Computed values

r²SCAN run on RbAgTiF6 (P312) finished: electric field gradient Vzz at Rb = -0.114 ×10²¹ V/m², asymmetry parameter of the electric field gradient at Rb = 0.00, Rb NQCC (absolute value) = 0.367 MHz, highest zero-field quadrupole resonance frequency of the Rb nuclei = 0.183 MHz, electric field gradient Vzz at Ag = 5.07 ×10²¹ V/m², asymmetry parameter of the electric field gradient at Ag = 0.00
r²SCAN run on Y2Ti2Fe15 (R-3m) finished: electric field gradient Vzz at Y = 4.72 ×10²¹ V/m², asymmetry parameter of the electric field gradient at Y = 0.00, electric field gradient Vzz at Ti = 4.06 ×10²¹ V/m², asymmetry parameter of the electric field gradient at Ti = 0.00, Ti NQCC (absolute value) = 24.2 MHz, highest zero-field quadrupole resonance frequency of the Ti nuclei = 5.19 MHz
r²SCAN run on YCdIO6 (P-31c) finished: electric field gradient Vzz at Y = 11.8 ×10²¹ V/m², asymmetry parameter of the electric field gradient at Y = 0.00, electric field gradient Vzz at Cd = 2.78 ×10²¹ V/m², asymmetry parameter of the electric field gradient at Cd = 0.00, electric field gradient Vzz at I = 1.48 ×10²¹ V/m², asymmetry parameter of the electric field gradient at I = 0.00
r²SCAN run on Ag6Zn2Al (C2/c) finished: electric field gradient Vzz at Zn = 0.94 ×10²¹ V/m², asymmetry parameter of the electric field gradient at Zn = 0.56, Zn NQCC (absolute value) = 2.78 MHz, highest zero-field quadrupole resonance frequency of the Zn nuclei = 0.791 MHz, electric field gradient Vzz at Al = 0.22 ×10²¹ V/m², asymmetry parameter of the electric field gradient at Al = 0.77
r2SCAN+U run on Cu2ZnB2O6 (P21/c) finished: electric field gradient Vzz at Zn = -4.00 ×10²¹ V/m², asymmetry parameter of the electric field gradient at Zn = 0.64, Zn NQCC (absolute value) = 11.8 MHz, highest zero-field quadrupole resonance frequency of the Zn nuclei = 3.31 MHz
r²SCAN run on EuFe4Al8 (I4/mmm) finished: electric field gradient Vzz at Eu = 10.6 ×10²¹ V/m², asymmetry parameter of the electric field gradient at Eu = 0.00, Eu NQCC (absolute value) = 232 MHz, highest zero-field quadrupole resonance frequency of the Eu nuclei = 69.7 MHz, electric field gradient Vzz at Fe = -2.65 ×10²¹ V/m², asymmetry parameter of the electric field gradient at Fe = 0.45
r²SCAN run on Sc2Au8Ga (Immm) finished: electric field gradient Vzz at Sc = -1.73 ×10²¹ V/m², asymmetry parameter of the electric field gradient at Sc = 0.57, Sc NQCC (absolute value) = 9.21 MHz, highest zero-field quadrupole resonance frequency of the Sc nuclei = 1.91 MHz, electric field gradient Vzz at Ga = 11.3 ×10²¹ V/m², asymmetry parameter of the electric field gradient at Ga = 0.25
r²SCAN run on Ni5Pt6Zn (Cmmm) finished: electric field gradient Vzz at Zn = -1.74 ×10²¹ V/m², asymmetry parameter of the electric field gradient at Zn = 0.30, Zn NQCC (absolute value) = 5.12 MHz, highest zero-field quadrupole resonance frequency of the Zn nuclei = 1.51 MHz